DFT results

When interstitial S in Li3TlTiS4 in P-43m (in the growth that favours it most) is calculated with r2SCAN+rVV10 with HSE06 band edges, the formation energy with Fermi level in mid gap is 0.34 eV.